Calculated properties

crystal, symmetry, method, remark, result
cubic CoSi (100)/body-centered cubic Ta (100), -, r2SCAN+rVV10, -, work of separation 4.01 J/m²; shortest distance across 2.34 Å; contact potential 0.645 eV
cubic GaAs (111)B/tetragonal TlSe (100), -, r2SCAN+rVV10, -, work of separation 1.21 J/m²; shortest distance across 2.37 Å; interface dipole -0.0263 eV
Ru2Si on an AlP (001) substrate, -, DFT (r2SCAN), -, interface energy 1.25 J/m²
Pd (001)/MgAl2O4 (001) stack, -, r2SCAN+rVV10, this method failed a lab check: a work of adhesion's change between two substrates, work of separation 1.04 J/m²; work of adhesion (at most twice the metal's surface energy) 1.04 J/m²; contact angle 120 degrees
hexagonal TaS2 (0001)/orthorhombic GeSe (100), -, r2SCAN+rVV10 with HSE06 band edges, this method failed a lab check: a barrier's change between two metals on one substrate, electron barrier 1.32 eV; hole barrier 0.0154 eV
monoclinic Ca5As4P4, C2/m, DFT (r2SCAN), -, density 3.34 g/cm³; energy above competing phases -5 meV/atom; cohesive energy 3.77 eV/atom
PtGe on a GaSb (001) substrate, -, r2SCAN with HSE06 band edges, this method failed a lab check: a barrier's change between two contacts on one III–V crystal; this method failed a lab check: a barrier's change between two nitrides or other such compounds on Si or Ge, electron barrier 0.462 eV; hole barrier 0.0757 eV
TaN on BeTe(001), -, r2SCAN with HSE06 band edges, this method failed a lab check: a barrier's change between two contacts on one III–V crystal; this method failed a lab check: a barrier's change between two nitrides or other such compounds on Si or Ge, electron barrier 2.14 eV; hole barrier 0.273 eV
"cubic Ba3SnO (100)/orthorhombic Sb2Se3 (100), lattice match 3", -, r2SCAN+rVV10, this method failed a lab check: work of separation, work of separation 1.56 J/m²
body-centered cubic W (110)/cubic InAs (110), -, r2SCAN+rVV10, this method failed a lab check: work of separation, work of separation 2.29 J/m²
hexagonal Sc2O2S (0001)/corundum-type Mg4Nb2O9 (0001) junction, -, r2SCAN+rVV10 with HSE06 band edges, -, valence offset (film less substrate) 0.914 eV; conduction offset (film less substrate) -1.09 eV
antifluorite K2S (111)/chalcopyrite AgGaTe2 (110), -, r2SCAN+rVV10, -, work of separation 0.281 J/m²; shortest distance across 2.63 Å; interface dipole -1.97 eV
tetragonal BaTiO3 (100)/rhombohedral NaInS2 (10-14), -, r2SCAN+rVV10, -, shortest distance across 2.44 Å
P2/c InTaO4(010) on I4/mmm Ba2ZrO4(110), -, r2SCAN+rVV10, -, work of separation 1.68 J/m²; shortest distance across 2.02 Å; interface dipole 0.572 eV
body-centered cubic Ta (100)/chalcopyrite AgGaTe2 (101), -, r2SCAN+rVV10, -, shortest distance across 2.82 Å; interface dipole -0.771 eV
Si0.875Ge0.125/Si0.71875Ge0.28125 on Si0.25Ge0.75(110), -, HSE06 with spin–orbit coupling, -, electron barrier from the first layer into the second 0.0979 eV; hole barrier from the first layer into the second -0.0766 eV; theoretical first layer's gap 0.901 eV; theoretical second layer's gap 0.923 eV
Pnma PtGe(011) on Pnma PtSi(011), -, r2SCAN+rVV10, -, work of separation 2.73 J/m²; shortest distance across 2.45 Å; contact potential -0.103 eV
Im-3m Mo(110) on R-3m RbNdO2(10-14), -, r2SCAN+rVV10, -, shortest distance across 1.99 Å; interface dipole 3.78 eV
cubic ScNiBi (100)/cubic ScN (100) junction, -, r2SCAN+rVV10 with HSE06 band edges, -, valence offset (film less substrate) 0.847 eV; conduction offset (film less substrate) 0.128 eV
Zr3Co on an a-SiO2 substrate, -, r2SCAN with HSE06 band edges, a learned potential made the glass; doubtful, hole barrier 5.65 eV
cubic LaMg (100)/tetragonal MgSiAs2 (101), -, r2SCAN+rVV10 with HSE06 band edges, this method failed a lab check: a barrier's change between two metals on one substrate, electron barrier 0.229 eV; hole barrier 1.53 eV
cubic AlP (110)/cubic K2Pt (110) junction, -, r2SCAN+rVV10 with HSE06 band edges, -, valence offset (film less substrate) 0.00978 eV; conduction offset (film less substrate) 0.450 eV
α-CaF2 (111)/4H-CdBr2 (0001) [4H polytype], -, r2SCAN+rVV10, -, work of separation 0.272 J/m²; shortest distance across 3.29 Å; interface dipole 0.300 eV
cubic Fe (100)/cubic RbMnF3 (100), -, r2SCAN+rVV10, -, shortest distance across 2.11 Å; interface dipole 0.389 eV
PdSe2 on ZrNI, -, r2SCAN+rVV10 with HSE06 band edges, this method failed a lab check: barrier for holes, hole barrier from the lower sheet into the upper 0.536 eV
"cubic PrH2 (111)/rhombohedral KPrTe2 (10-11), lattice match 4", -, r2SCAN+rVV10, this method failed a lab check: work of separation, work of separation 0.560 J/m²
rhombohedral Al6Ge5 (10-11)/hexagonal ZnO (11-20) junction, -, r2SCAN+rVV10 with HSE06 band edges, -, valence offset (film less substrate) 2.21 eV; conduction offset (film less substrate) 0.498 eV
NaCl-type KI (110)/monoclinic HfO2 (10-1) junction, -, r2SCAN+rVV10 with HSE06 band edges, -, valence offset (film less substrate) 1.60 eV; conduction offset (film less substrate) 0.646 eV
YOBr on CdPSe3, -, HSE06 with r2SCAN's spin-orbit shift, -, theoretical lower sheet's gap 2.37 eV; theoretical upper sheet's gap 5.89 eV
cubic TbNiSb (110)/tetragonal CuGaS2 (110) junction, -, r2SCAN+rVV10 with HSE06 band edges, 4f levels left out, valence offset (film less substrate) 0.883 eV; conduction offset (film less substrate) -0.853 eV
F-43m BeS(110) on I-42d CuInS2(101), -, r2SCAN+rVV10, -, work of separation 0.775 J/m²; shortest distance across 2.05 Å; interface dipole -0.609 eV
cubic Ge (110)/cubic La2O3 (110) junction, -, r2SCAN+rVV10 with HSE06 band edges, -, valence offset (film less substrate) 3.01 eV; conduction offset (film less substrate) -1.23 eV